DFT results

compound	symmetry	case	functional	V/N [Å³/atom]
CuInI4	C2/m, No. 12	at 2 GPa	r2SCAN+D3(BJ)	30.9